Computed values

Task: estimate the r²SCAN result for RhIrCu2Zn4 in P4/mmm.
Answer: formation energy per atom -0.3 eV/atom